{"formula": "reaction of adsorbed Al(CH3)2 with adsorbed MoOCl3 to form adsorbed Al(CH3)2Cl and MoOCl2 on Mo(110)", "xc": "optB88-vdW//rev-vdW-DF2", "remark": "this method puts whole depositions too far uphill", "energy of reaction with all species adsorbed separately [eV]": 0.01}
{"formula": "the reaction SiH4* → SiH3* + H* on Si-terminated C54-TiSi2(111) precovered with 17.6 Ti per nm²", "case": "1.36 nm² cell", "xc": "r2SCAN+rVV10//rev-vdW-DF2", "remark": "not checked against measurements; may include the slab's own magnetism; an adsorbed state may be short-lived; it may split as it lands; the program warned about an electronic state", "energy of reaction with all species adsorbed separately [eV]": -2.68}